Calculated properties

When Pd2GeSi [P4/mmm] is calculated with PET-MAD-S 1.6 (machine-learned potential), the formation energy is -0.24 eV atom⁻¹.

When NiAs-type PtBi is calculated with LDA, the formation energy is -0.27 eV atom⁻¹.

We ran RPBE on PtNiSi2 [Pmn21] (remark: doubtful: it includes the strain energy of another functional's geometry) and found that its formation energy is -0.55 eV atom⁻¹.

When cubic K3Sb [Fm-3m] is calculated with PET-MAD-S 1.6 (machine-learned potential), the formation energy is -0.56 eV atom⁻¹. When K3Sb (Na3Bi type, P63/mmc) is measured, the formation enthalpy is -45 kcal/mol (298 K).

We ran r2SCAN on strontianite (SrCO3) [Pnma] (remark: doubtful: it includes the strain energy of another functional's geometry) and found that its formation energy is -2.49 eV atom⁻¹. Measurements on SrCO3 (Pnma) find a formation enthalpy of -1220.1 kJ/mol (298 K).

We ran vdW-DF-cx on rock-salt YBi [Fm-3m] and found that its formation energy is -1.00 eV atom⁻¹. Experimentally, it has a formation enthalpy of -44 kcal/mol, or -0.954 eV/atom (NaCl type).

When alpha-Si3N4 is calculated with PW91 (remark: doubtful: it includes the strain energy of another functional's geometry), the formation energy is -1.13 eV atom⁻¹. Experimentally, it has a formation enthalpy of -850.9 kJ/mol (α).

We ran PBE on Mg3H2Cl4 [I4/mmm] (remark: doubtful: it includes the strain energy of another functional's geometry) and found that its formation energy is -1.18 eV atom⁻¹.